DFT results

## cubic gallium phosphide (GaP) in F-43m, No. 216, primary Ga recoil, bonded to 4 P, 144-atom cell at 0 K, kicked along [-1 1 0.2], 43° from pointing at a bonded neighbour, on a line that passes 0.5 Å from the Ga atom 3.8 Å ahead, one trajectory after a recoil of 13.1 eV
DFT (r2SCAN) results
remark: not checked against measurements
excess potential energy ΔE_pot over the pristine lattice at the trajectory's highest-energy snapshot: 10.26 eV

## antimony telluride (Sb2Te3), primary Te recoil, tetradymite structure, bonded to 6 Sb, 140-atom cell at 0 K, at r2SCAN+rVV10's lattice, kicked about 3° off [0001], 48° from pointing at a bonded neighbour, on a line that passes 2.4 Å from the Sb atom 2.1 Å ahead, one trajectory after a recoil of 10.9 eV
PBEsol on r²SCAN geometries results
remark: not checked against measurements
excess potential energy ΔE_pot over the pristine lattice at the trajectory's highest-energy snapshot: 7.88 eV

## aluminum fluoride (AlF3), primary F recoil, α-AlF3 structure, bonded to 2 Al, 176-atom cell at 0 K, kicked along [0.76 0.24 -1 0.91], 28° from pointing at a bonded neighbour, on a line that passes 0.7 Å from the F atom 5.0 Å ahead, one trajectory after a recoil of 46.9 eV
HSE06 on r²SCAN geometries results
remark: not checked against measurements
excess potential energy ΔE_pot over the pristine lattice at the trajectory's highest-energy snapshot: 30.75 eV

## silicon nitride (Si3N4), primary Si recoil, β-Si3N4 structure, bonded to 4 N, 182-atom cell at 0 K, kicked along [-0.54 0.06 0.49 -1], 34° from pointing at a bonded neighbour, on a line that passes 0.3 Å from the Si atom 3.0 Å ahead, one trajectory after a recoil of 97.2 eV
r²SCAN molecular dynamics results
potential energy increase ΔU with respect to the ideal lattice after 3.5 fs: 16.56 eV
potential energy increase ΔU with respect to the ideal lattice after 4.89 fs: 19.63 eV
potential energy increase ΔU with respect to the ideal lattice after 7.42 fs: 27.03 eV
potential energy increase ΔU with respect to the ideal lattice after 10.86 fs: 42.46 eV
potential energy increase ΔU with respect to the ideal lattice after 16.36 fs: 36.40 eV
potential energy increase ΔU with respect to the ideal lattice after 24.74 fs: 42.04 eV